Computed values

MACE-MPA-0 (machine-learned potential) run on chalcopyrite MgSiN2 in I-42d, (110) surface, 4.9 Å film finished: γ_surf = 2.20 J m-2